First-principles data

Q: What does r2SCAN give for Co2YGe4 (space group Pnma)?
A: The occupation n_4d per Y atom is 2.4, the EF-referenced center of mass of the occupied Y 4d partial DOS is -3.52 eV, the occupation n_3d per Co atom is 8.0, the EF-referenced center of mass of the occupied Co 3d partial DOS is -1.83 eV, the occupation n_4s per Ge atom is 1.4 and the EF-referenced center of mass of the occupied Ge 4s partial DOS is -8.95 eV.

Q: What does r2SCAN give for Hf2Nd2O5S2 (space group I4/mmm)?
A: The occupation n_3p per S atom is 4.7 and the centre of gravity of the occupied S 3p states with respect to the top of the valence band is -1.50 eV.

Task: estimate the r²SCAN+U+rVV10 result for WTlH2Cl8 (space group P-1).
Answer: occupation n_3p per Cl atom 5.3 and centre of gravity of the occupied Cl 3p states with respect to the top of the valence band -2.64 eV

Q: What does r²SCAN+rVV10 give for C30H44P2PtS2 (space group P-1)?
A: The occupation n_5d per Pt atom is 8.7, the centre of gravity of the occupied Pt 5d states with respect to the top of the valence band is -2.81 eV, the occupation n_2p per C atom is 3.3, the centre of gravity of the occupied C 2p states with respect to the top of the valence band is -5.58 eV, the occupation n_3p per P atom is 2.9 and the occupation n_1s per H atom is 0.7.